Ga2O3 in the amorphous phase, O atom (bonded to 3 Ga; 3.47 Å from the defect) at interstitial H (charge -1; as H on metal; nearest metals Ga at 1.5 Å, Ga at 2.3 Å, Ga at 3.0 Å, Ga at 3.4 Å and Ga at 3.5 Å) by LAK on r²SCAN geometries (remark: such values missed their lab check; a learned potential made the glass; usually not the lowest form at this charge; includes a lasting rearrangement of the glass) => oxygen-17 quadrupolar coupling C_Q 5.73 MHz
amorphous InZnO_x (In/Zn = 2/1), O atom (bonded to 4 In at 2.15 to 2.19 Å), non-defective cell, melt-quench realization 2 by LAK on r²SCAN geometries (remark: such values missed their lab check; a learned potential made the glass) => oxygen-17 quadrupolar coupling C_Q 1.83 MHz
amorphous InZnO_x (In/Zn = 1/1), In atom (bonded to 5 O; 3.73 Å from the defect) at interstitial H (charge +1; as a hydroxyl; nearest metals In at 2.5 Å, In at 2.6 Å, In at 2.9 Å, In at 3.2 Å and Zn at 3.2 Å) by r²SCAN (remark: such values missed their lab check, which had only other elements; a learned potential made the glass; includes a lasting rearrangement of the glass) => ¹¹⁵In NQCC (C_Q) 174 MHz, quadrupole asymmetry parameter η 0.76
RuAl(110) (clean surface), C atom (bonded to H, C and S, and to Ru of the surface; one of 2 alike) of intact adsorbed thiophene, adsorbed at a surface density of 1.00 × 10¹⁴ per cm² by r²SCAN ΔSCF on r²SCAN+rVV10 geometries (remark: not checked against measurements; at best metastable, as a reacted form is lower) => core-level C 1s binding-energy shift (relative to C bonded to H, C and S in gaseous thiophene, after adding the adsorbate-free surface's work function) -1.74 eV, initial-state part of the C 1s shift (relative to C bonded to H, C and S in gaseous thiophene, after adding the adsorbate-free surface's work function) 1.35 eV, final-state (screening) part of the C 1s shift (relative to C bonded to H, C and S in gaseous thiophene, after adding the adsorbate-free surface's work function) -3.09 eV
gaseous AlMe3(CO), name: carbonyltrimethylaluminium by ωB97X-D3(BJ) => zero-point energy E_ZP 3.099 eV
uncharged aqueous species [Fe(OH)3(H2O)3], distorted octahedral, sextet by ωB97M-V/SMD//B3LYP-D4 with no outer waters => ε_HOMO -10.058 eV, ε_LUMO (orbital may be diffuse) 0.019 eV, continuum-model energy of solvation -260.9 kJ/mol, net dipole moment 18.65 D
pair of neutral Ca and Ru atoms in vacuum, lowest electronic state found, relative to the separated-atom limit by scalar-relativistic Hartree-Fock (remark: not checked against measurements) => E_int at R = 1.2 Å 47.71 eV, E_int at R = 1.3 Å 31.16 eV, E_int at R = 1.4 Å 20.55 eV, E_int at R = 1.5 Å 13.91 eV, E_int at R = 1.6 Å 9.543 eV, E_int at R = 1.8 Å 5.071 eV
pair of neutral Kr and I atoms in vacuum, screened-to-unscreened ratio of the internuclear potential, for the lowest state found by scalar-relativistic r²SCAN (remark: not checked against measurements) => screening function of the repulsive pair potential at 3.5 Å -3.54e-06
single H substituting for one O in amorphous In–Hf oxide of composition In:Hf = 5:1, In–H–In bridge in charge state -1, bonds of 1.82 and 2.38 Å, min. H···O separation 2.39 Å by r²SCAN (remark: a learned potential made the glass; this method's wavenumbers just missed their lab check) => highest H vibrational frequency in the harmonic approximation 1386 cm^-1, Bader net charge on hydrogen -0.45 e
bare Ru(0001) surface relative to amorphous SiO2 with 4.1 OH nm⁻², initial uptake of tricarbonyl(2,3-dimethylbutadiene)ruthenium after the inhibitor (dimethylamino)trimethylsilane (100 Pa; a layer with a one-molecule gap in each cell wherever it stays), at 10 Pa precursor by transition-state theory on rev-vdW-DF2//r²SCAN+rVV10 (no better than guessing on published processes) (remark: this method missed its lab check on sticking probabilities; first steps on ideal surfaces, not a film's selectivity; one patch of a glass that a learned potential made; the slab has a lower form; this approach missed its lab check on selectivity; uptake on Ru(0001) may be too high; uptake on SiO2 is rough) => log10 of the Ru(0001)/SiO2 uptake rate ratio at 150 °C 28.1
β-Si3N4, substitutional Mg on the Si site, charge -1, spin 1/2, about Cs symmetry, nucleus: Si with 4 N at 1.73 to 1.74 Å, 3.34 Å from the atom with the most spin, mean of 4 alike by PBEsol on HSE06 geometries => Voronoi atomic spin population ρ 0.001 electrons
perovskite SrTiO3 with 1 Al for Ti and 1 F for O in 8 formula units, lowest arrangement found, stress-free, space group P1, pseudocubic axes a ≤ b ≤ c by PBEsol (remark: not checked against measurements; its symmetry isn't settled) => length of lattice vector a 3.865 Å, lattice parameter b 3.878 Å, lattice parameter c 3.903 Å, V_f.u. 58.49 Å3, average bond angle at the anions bridging octahedra 171.8 degrees, maximum angular distortion of the unit cell from 90° 0.1 degrees